First-principles data

DFT (r2SCAN) predicts that MgAgIn (space group P-6m2) has a colour CIELAB (L*) of 91, a colour CIELAB (a*) of 1, a colour CIELAB (b*) of -2 and a colour CIELAB (C*) of 2.
DFT (r2SCAN) gives La2YRhPd2Sn3 (space group Amm2) a colour CIELAB (L*) of 75, a colour CIELAB (a*) of 1, a colour CIELAB (b*) of 0.00 and a colour CIELAB (C*) of 1.
DFT (r2SCAN) predicts that LaIrPtIn5 (space group Imm2) has a colour CIELAB (L*) of 79, a colour CIELAB (a*) of 0.00, a colour CIELAB (b*) of 1 and a colour CIELAB (C*) of 1.
DFT (r2SCAN) predicts that MoCrPt6 (space group P4/mmm) has a colour CIELAB (L*) of 83, a colour CIELAB (a*) of -2, a colour CIELAB (b*) of -2 and a colour CIELAB (C*) of 2.
DFT (r2SCAN) gives InTi3S6 (space group R-3) a colour CIELAB (L*) of 64, a colour CIELAB (a*) of 2, a colour CIELAB (b*) of 15 and a colour CIELAB (C*) of 15.
DFT (r2SCAN) predicts that Er2Au2Sn (space group P42/mnm) has a colour CIELAB (L*) of 82, a colour CIELAB (a*) of -2, a colour CIELAB (b*) of 3 and a colour CIELAB (C*) of 4.
DFT (r2SCAN) predicts that MoFeIr2 (space group I4/mmm) has a colour CIELAB (L*) of 82, a colour CIELAB (a*) of 1, a colour CIELAB (b*) of -2 and a colour CIELAB (C*) of 2.
DFT (r2SCAN) predicts that LiBa2Ag4Al5 (space group Amm2) has a colour CIELAB (L*) of 81, a colour CIELAB (a*) of 0.00, a colour CIELAB (b*) of 3 and a colour CIELAB (C*) of 3.
r2SCAN+rVV10 gives Rb2HgPtBr6 (space group Fm-3m) a colour CIELAB (L*) of 56, a colour CIELAB (a*) of 15, a colour CIELAB (b*) of 11 and a colour CIELAB (C*) of 19.
DFT (r2SCAN) predicts that SrGa2Sn2 (space group I4/mmm) has a colour CIELAB (L*) of 83, a colour CIELAB (a*) of 1, a colour CIELAB (b*) of -2 and a colour CIELAB (C*) of 2.
DFT (r2SCAN) gives Zr3Pd7 (space group C2/m) a colour CIELAB (L*) of 77, a colour CIELAB (a*) of 0.00, a colour CIELAB (b*) of -3 and a colour CIELAB (C*) of 3.
DFT (r2SCAN) predicts that Ca2Au3Ga4 (space group Cmce) has a colour CIELAB (L*) of 87, a colour CIELAB (a*) of 0.00, a colour CIELAB (b*) of 4 and a colour CIELAB (C*) of 4.
DFT (r2SCAN) gives W2Rh3Zn (space group P4/mmm) a colour CIELAB (L*) of 82, a colour CIELAB (a*) of 0.00, a colour CIELAB (b*) of 2 and a colour CIELAB (C*) of 2.
DFT (r2SCAN) predicts that Zr3Sn (space group Pm-3m) has a colour CIELAB (L*) of 75, a colour CIELAB (a*) of 2, a colour CIELAB (b*) of -6 and a colour CIELAB (C*) of 7.
DFT (r2SCAN) predicts that CaLa2MgCo (space group P4/mmm) has a colour CIELAB (L*) of 77, a colour CIELAB (a*) of 2, a colour CIELAB (b*) of -1 and a colour CIELAB (C*) of 2.
DFT (r2SCAN) gives CrGaAl (space group P42/mmc) a colour CIELAB (L*) of 76, a colour CIELAB (a*) of -1, a colour CIELAB (b*) of -8 and a colour CIELAB (C*) of 9.